Within HSE06, tetragonal InB₃N₂Sb₂ (P4̄m2, tetragonal) is found to have an atomic volume of 14 Å³ per atom.
Within MS1, rhombohedral AuNi₄ (R3̄m, rhombohedral) (under 2 GPa) is found to have a magnetization M of 0.6 μB/atom.
monoclinic InAlY₂O₆ (Cm, monoclinic) was studied in PBEsol (remark: without LO-TO splitting), where its ω_max(Γ) equals 711 1/cm.
cubic SnAgSb (F4̄3m, cubic) (ε_[001] = +2.25%, uniaxial) was studied in PBEsol+D3(BJ), where its strain energy equals 1.594 meV per atom and its applied uniaxial stress (σ > 0 for tension) equals 1.217 GPa.